DFT results

Compound  Symmetry  Case  Functional  Calculated band gap [eV]
(100) YCu2Si2 surface  I4/mmm  film 5.9 angstroms in thickness  HSE06  0.00
K2BaCd2Te4  C2/m  -  HSE06  2.02
Ag5Cu  -  (010) thin film, thickness ≈ 8 Å, indexed as {11-20} in the underlying hexagonal cell  HSE06  0.00
TaAuAl  P4/nmm  -  LDA  0.00